DFT results

We ran r2SCAN on a B-on-C substitution in lithium carbide (LiC) (space group Immm, No. 71) (1 in 16) and found that its substitution energy is 2.6 eV.

We ran PBE+D3(BJ) on Si substituting for As in InAlAsBi (space group R3m) (1 in 7) (remark: doubtful: it includes the strain energy of another functional's geometry) and found that its substitution energy is 1.3 eV.